First-principles data

MgZn2SSe2 (Imm2) by PBE0 => theoretical smallest direct gap 3.549 eV
MgCuIn (I4mm) by GGA-PBEsol (remark: doubtful) => mean Fermi velocity 9.716 10⁵ m/s
trigonal Na2SnSTe2 (P3m1) by DFT-LDA => theoretical band gap 0.00 eV
cubic W3Rh (Pm-3n) by HSE03+SOC => theoretical band gap 0.00 eV
double perovskite NaLa2TaO6, under uniaxial strain of +2% in the [100] direction by r2SCAN+SOC => theoretical smallest direct gap 4.618 eV
D022 NbPd3 (I4/mmm), [110], [001] shear strain component = +5.4% by r2SCAN meta-GGA => mean distance to the nearest neighbour 2.744 Å, shortest distance from Pd to its first shell of neighbours 2.742 Å, longest distance from Pd to its first shell of neighbours 2.855 Å
Sr2N2Cl (C2/c) by r2SCAN meta-GGA => density of states within about 0.2 eV of the Fermi level 0.402 states/eV per atom
KRb2Cu3P2 (R-3m) by r2SCAN meta-GGA => formation energy -0.37 eV/atom
monoclinic ordered TlBr0.6I0.4 (C2/m) by DFT-LDA => hole mass (harmonic mean over directions) 0.356 m_e
tetragonal Sr5OSe4 (I4/mmm), under an applied pressure of 1 GPa by r2SCAN meta-GGA => lowest optical phonon at the zone centre (negative if imaginary) -133.8 cm⁻¹
tetragonal RuPtAl2 (P4/mmm) by optPBE-vdW => elastic constant C13 138.2 GPa, elastic constant C33 298.4 GPa, elastic constant C44 103.4 GPa, Poisson's ratio (Hill average) 0.277, longitudinal speed of sound in a polycrystal 5.682 km/s, transverse speed of sound in a polycrystal 3.157 km/s
hexagonal ordered NbSe0.75S0.25 (P-6m2) by PET-OMat-S (machine-learned potential) => lowest optical phonon at the zone centre (negative if imaginary) 92.58 cm⁻¹
InCuSb (F-43m), on the lattice of AgCuSb by GGA-PBEsol => Drude plasma energy (mean over directions) 7.969 eV, resistivity times mean free path, ρλ (mean over directions) 9.294 10⁻¹⁶ Ω m²
trigonal Hf3SSe3Te2 (P3m1) by BEEF-vdW => formation energy -1.19 eV/atom
tetragonal Ti4MoPt (P4/mmm) by MACE-MPA-0 (machine-learned potential) => volume 16.1 Å³/atom
wolframite-type indium vanadate, ε_biax = +3% in the (001) plane by HSE06+BSE => binding energy of the lowest direct exciton 0.420 eV, energy of the lowest bright exciton 2.599 eV